Calculated properties

At the PET-OMat-S (machine-learned potential) level, W5Ru (Cmmm) shows a volume of 15.9 Å³/atom.
At the vdW-DF-C09 level, Hf2WCu (P4/mmm) shows a density of states within about 0.2 eV of the Fermi level of 0.879 states/eV per atom and a mean Fermi velocity of 4.057 10⁵ m/s.
According to LDA+SOC, Ta3Nb2 (I4/mmm) has a density of states within about 0.2 eV of the Fermi level of 1.512 states/eV per atom.
At the MS0 level, Cu2CdGeS4 (I-42m) (remark: doubtful: it includes the strain energy of another functional's geometry) shows a formation energy of -0.41 eV/atom.
According to DFT-HSE06, PdSn2 (Fm-3m) has a density of states within about 0.2 eV of the Fermi level of 0.324 states/eV per atom, a mean Fermi velocity of 11.59 10⁵ m/s, a shear modulus (Hill average) of 24.31 GPa, a Young's modulus (Hill average) of 66.74 GPa, an elastic constant C11 of 121.3 GPa and an elastic constant C12 of 70.38 GPa.
According to DFT-r2SCAN, Ba3Sc4O9 (R-3m) has a hole mass (harmonic mean over directions) of 1.248 m_e.
According to DFT-HSE06, Ga2BN2P (Imm2) (+1% axial strain in the [001] direction) has a calculated band gap of 2.13 eV.
According to DFT-PBEsol, MoAu3 (Pmmn) has a longitudinal speed of sound in a polycrystal of 4.038 km/s, a transverse speed of sound in a polycrystal of 1.864 km/s and an elastic Debye temperature of 245.3 K.
At the DFT-PBEsol level, Ga4N3Sb (Pm) shows a lowest optical phonon at the zone centre (negative if imaginary) of 75.88 cm⁻¹.
At the DFT-HSE06 level, SrInN (P4/nmm) shows a formation energy of -0.42 eV/atom.
At the r2SCAN+rVV10 level, InGeCrF6 (P3) (remark: doubtful; without LO-TO splitting) shows a highest zone-center phonon of 576 cm-1.
At the WC level, half-Heusler ZrRuTe shows an electron effective mass of 0.34 m_e.